{"formula": "α-cristobalite SiO2(101) slab with single (Q3) silanols at a coverage of 4.9 nm⁻²", "case": "V atom (in C3H7O2V; bonded to 2 O, and to 2 O of the surface) of the adsorbed product of the step O-VO(OiPr)2* + H → O-VO(OiPr)* + iPrOH (earlier: VO(OiPr)3 binds at O-H and loses OiPr as iPrOH), θ = 0.61 nm⁻²", "xc": "HSE06 ΔSCF on r2SCAN+rVV10 geometries", "remark": "its lab check passed, but had no case like this; its calibration, in a metal, may not carry over; the product may have lower forms; about the mean of a spin-split line; less sure for a transition metal in a compound", "V 2p3/2 core-level binding energy (CLBE, from the surface's pre-adsorption vacuum level, aligned to one measured peak) [eV]": 521.43}
{"formula": "monoclinic HfO2(-111) hydroxylated to 2.3 bridged and 2.3 terminal OH groups/nm²", "case": "V atom (in C6H14O3V; bonded to 3 O, and to 2 O of the surface) of the adsorbed product of the step O-H* + VO(OiPr)3 → O-VO(OiPr)2* + iPrOH, θ = 0.76 nm⁻²", "xc": "PBEsol ΔSCF on r2SCAN+rVV10 geometries", "remark": "its lab check passed, but had no case like this; its calibration, in a metal, may not carry over; the product may have lower forms; less sure, as electrons probably drifted into a level that the hole pulls down; less sure for a transition metal in a compound", "V 2p3/2 core-level binding energy (CLBE, from the surface's pre-adsorption vacuum level, aligned to one measured peak) [eV]": 521.50}
{"formula": "NH2/NH-terminated β-Si3N4(0001) with 6.0 NH2 nm⁻² and 6.0 NH nm⁻²", "case": "V atom (in Cl2OV; bonded to O and 2 Cl, and to N of the surface) of the adsorbed product of the step N-H* + VOCl3 → N-VOCl2* + HCl, θ = 0.67 nm⁻²", "xc": "HSE06 ΔSCF on r2SCAN+rVV10 geometries", "remark": "its lab check passed, but had no case like this; its calibration, in a metal, may not carry over; the product may have lower forms; less sure, as electrons probably drifted into a level that the hole pulls down; less sure for a transition metal in a compound", "V 2p3/2 core-level binding energy (CLBE, from the surface's pre-adsorption vacuum level, aligned to one measured peak) [eV]": 520.39}
{"formula": "Si(100)-(2×1) with the dangling bond of every dimer atom saturated by one H", "case": "V atom (in Cl2OV; bonded to O and 2 Cl, and to Si of the surface) of the adsorbed product of the step Si-H* + VOCl3 → Si-VOCl2* + HCl, θ = 0.85 nm⁻²", "xc": "r2SCAN ΔSCF on r2SCAN+rVV10 geometries", "remark": "its lab check passed, but had no case like this; its calibration, in a metal, may not carry over; the product may have lower forms; less sure, as electrons probably drifted into a level that the hole pulls down; less sure for a transition metal in a compound", "V 2p3/2 core-level binding energy (CLBE, from the surface's pre-adsorption vacuum level, aligned to one measured peak) [eV]": 519.79}